DFT results

Within PBEsol, MgSc₂Hf in P4/mmm is found to have a theoretical band gap of 0.00 eV.
VNb₃CN₃ in P3m1 was studied in PBEsol, where its volume equals 10.3 A^3/atom.